## acid hydrolysis of the Si–N bond in the silicon nitride cluster model Si(NH2)3-NHSiF3 by H3O⁺ in aqueous solution, 3 further explicit waters, etchant at 1 mol/L, associative path
PBE0-D3(BJ)/SMD//B3LYP-D4 results
remark: this method missed its lab check; the change with temperature is unreliable; probably overstates the barrier, as another protonated group would leave first; ωB97M-V's Si-N barriers are far below those from measured etch rates
log10 of the Eyring rate constant per bond (s⁻¹) at 80 °C and 1 M etchant: -2.9
log10 of the Eyring rate constant per bond (s⁻¹) at 160 °C and 1 M etchant: -0.1

## the reaction CCHCHC(CH)CHC* + O* → CCHCHC(C)CHC* + OH* on Rh(111)
harmonic transition-state theory on optB88-vdW//rev-vdW-DF2 results
remark: the same calculation in rev-vdW-DF2 missed its lab check on barriers
base-10 logarithm of the per-site forward rate constant in s⁻¹ at 200 °C and unit coverages: -0.1
base-10 logarithm of the per-site forward rate constant in s⁻¹ at 300 °C and unit coverages: 2.4
base-10 logarithm of the per-site forward rate constant in s⁻¹ at 400 °C and unit coverages: 4.1
log10 kb (s⁻¹ per site, unit coverages) at 300 °C: 2.4

## amorphous Ga2O3 (a-Ga2O3), Ga atom (bonded to 4 O; to 5 O without the defect; 2.95 Å from the defect) at an O vacancy (charge 0; the missing O was bonded to 3 Ga; nearest metals Ga at 1.3 Å, Ga at 1.7 Å, Ga at 3.0 Å, Ga at 3.2 Å and Ga at 3.3 Å)
HSE06 on r2SCAN geometries results
remark: such values missed their lab check; a learned potential made the glass; includes a lasting rearrangement of the glass
NQCC C_Q for Ga-71: 19.7 MHz

## Si(100)-(2×1) with the dangling bond of every dimer atom saturated by one H, Cl atom (in ClOS; bonded to S) of reacted SOCl2 (split into ClOS (on Si) and Cl (on Si)), coverage 0.85 per nm²
r2SCAN ΔSCF on r2SCAN+rVV10 geometries results
remark: its lab check passed, but had no case like this; other products may be lower; less sure, as electrons probably drifted into a level that the hole pulls down
Cl 2p3/2 binding energy (referenced to the vacuum level of the adsorbate-free surface, calibrated to one measured line): 204.45 eV

## one Ru atom on a free-standing trigonal-prismatic (1H) WS2 monolayer missing one S atom from its upper face
HSE06+rVV10 on r2SCAN+rVV10 geometries results
remark: not checked against measurements
energy barrier for penetration through the sheet from above, measured from the landing site: 5.25 eV
bottom-to-top penetration barrier (Eb) from the as-landed adsorbed state: 2.84 eV

## dititanium nitride [P4_2/mnm, no. 136], substitutional ruthenium on the titanium site, rich limits set by the pure elements or spontaneous vacancies, ignoring other compounds
PBEsol on r2SCAN geometries results
remark: not checked against measurements
solution energy of Ru under Ti-rich conditions, relative to bulk Ru: 1.94 eV
solution energy of Ru under N-rich conditions, relative to bulk Ru: -0.27 eV

## O-precovered Ru(0001) (0.25 ML, hcp sites, 2×2), W atom (bonded to 6 F, and to O of the surface) of intact adsorbed WF6, coverage 0.99 per nm²
RPBE ΔSCF on r2SCAN+rVV10 geometries results
remark: its lab check passed, but had no case like this; partly dissociated, with a bond stretched by over 18%; its calibration, in a metal, may not carry over; a bond of the surface opens; less sure for a transition metal in a compound
Fermi-referenced W 4f7/2 XPS binding energy calibrated to a single measured peak: 34.58 eV

## Si0.5Ge0.5(100)(2×1) with one H per dimer atom, after H-to-F exchange of 6.5 H/nm², removal of one surface atom as SiF3(g), 1.23 nm² cell
HSE06//r2SCAN+rVV10 results
remark: not checked against measurements; a rebuilt layer, which a real surface needn't reach; an upper bound; one random arrangement of the alloy
lowest removal energy found among the sites, with any ligands supplied by the surface: 2.62 eV